compound; space group; case; method; result
BiSb3Te6; Cm; sheet, 1 layer; SevenNet-0+D3(BJ) (machine-learned potential); enthalpy of formation -0.1 eV per atom
SnSi5; Imm2; (010) surface, 17.8 Å film, hydrogen-capped; DFT (PBEsol); IP 4.3 eV
monoclinic ordered In0.4Ga0.2Al0.4Sb; Cm, monoclinic; -; r2SCAN meta-GGA; "a-axis lattice constant 14.81 Å; cell parameter along the b axis 4.467 Å; cell parameter along the c axis 10.95 Å; angle β between the conventional lattice vectors a and c 119.5 deg"
orthorhombic palladium diselenide; -; neutral Se vacancy, Se-rich environment, 24 atoms per supercell; rVV10; E_form 1.1 eV